rev-vdW-DF2//r²SCAN+rVV10 run on amorphous SiO2 with 4.1 OH per nm², reaction [C2H3O2]* + AlMe3 → Me* + [C2H3O2]AlMe2 (AlMe3 = trimethylaluminium) at a full inhibitor layer of acetic acid (bound by AcOH + OH* → C2H3O2* + H2O; 3.4 per nm²), less one molecule per cell,, 1.45 nm² cell (remark: not checked against measurements; from a constrained structure, not a true saddle; one patch of a glass that a learned potential made; the slab has a lower form) finished: ETS relative to the separated reactants = 0.13 eV, transition-state energy relative to the adsorbed state = 1.09 eV